| Formula | Symmetry | System | Method | Remark | E_f [eV per atom] | observed |
|---|---|---|---|---|---|---|
| VAu5Ag2 | I4/mmm | - | PET-OMat-S (machine-learned potential) | - | -0.02 | - |
| ZnTi2O4 | Cmcm | - | SevenNet-0 (machine-learned potential) | - | -2.45 | - |
| Al5N4P | I-4m2 | - | MACE-MPA-0 (machine-learned potential) | - | -1.20 | - |
| MnFe3Al4 | P4/mmm | - | MACE-MPA-0 (machine-learned potential) | - | -0.33 | - |
| Li2YLuS4 | I-4m2 | - | WC | - | -1.99 | - |
| W2Rh2CoAl5 | P-1 | P-1 order | PET-OMat-S (machine-learned potential) | - | -0.45 | - |
| HNiO2 | Pmn21 | - | rev-vdW-DF2 | - | -0.97 | HNiO2 (phase not stated): formation enthalpy = -391.2 kJ/mol (298 K) |
| Ru3RhAl4 | Cmmm | - | HSE | doubtful: it includes the strain energy of another functional's geometry | -1.01 | - |
| RhCu3Ag2 | Amm2 | - | r²SCAN+rVV10 | doubtful: it includes the strain energy of another functional's geometry | 0.14 | - |
| La4RhLi2In | R-3m | - | r²SCAN | - | -0.38 | - |
| La2CoAg | P4/mmm | - | GGA-PBEsol | - | -0.10 | - |
| MoPt3 | Pmmm | - | MS-B86bl | - | -0.30 | - |
| Ti2MnRh2CuGa2 | P-4m2 | - | PET-OMat-S (machine-learned potential) | - | -0.58 | - |
| SiSe3 | P21/m | - | MS2 | doubtful: it includes the strain energy of another functional's geometry | -0.10 | - |
| CuZnAs | P63mc | - | HSE | doubtful: it includes the strain energy of another functional's geometry | -0.16 | - |
| Cd2OSe | I-42d | - | HSE | - | -0.84 | - |
| Na2BrI | P4/mmm | - | PBEsol+D3 | - | -1.88 | - |
| Ni4In | Imma | - | r²SCAN | - | 0.01 | - |
| NbIrPb | F-43m | - | LDA | - | -0.17 | - |
| Ba4Mg3Cd | P4/mmm | - | r²SCAN | - | -0.13 | - |
| TiFeIr6 | P-6m2 | - | TPSS | not the ground state; doubtful: it includes the strain energy of another functional's geometry | -0.35 | - |
| Cs3In3P2 | R-3m | - | GGA-PBEsol | - | -0.07 | - |
| YAl2Ga6 | P6/mmm | - | GGA-PBEsol | - | -0.14 | - |
| Ir2Co2RhAl5 | C2/m | - | GGA-PBEsol | - | -0.81 | - |
| MgCdCu3Sn | P63mc | - | WC | - | -0.07 | - |
| Sr2CuO2Cl2 | I4/mmm | - | GGA-PBEsol | - | -2.18 | - |
| Cr2ZnN | P63/mmc | - | MS0 | - | 0.04 | - |
| In3B2N5 | C2/m | - | PET-OMAD-S (machine-learned potential) | - | 0.30 | - |
| Hg2Cd3Se4Te | Imm2 | - | GGA-PBEsol | doubtful: it includes the strain energy of another functional's geometry | -0.40 | - |
| SrMgPd2Hg | I-4m2 | - | PET-MAD-S 1.6 (machine-learned potential) | - | -0.58 | - |
| TiPtPb | F-43m | - | RPA@r²SCAN | - | -0.56 | - |
| Pb2Lu2O5 | P4/mmm | - | WC | - | -2.38 | - |